Computed values

ordered Si0.5Sn0.5 [No. 187] / PET-OMAD-S (machine-learned potential) / atomic volume 26.8 Å3/atom
PbCdSeTe [R3m], at 8 GPa / RPBE / atomic volume 26.9 Å3/atom